1. RhSn2 on Si(111): r2SCAN interfacial energy 0.57 J m⁻²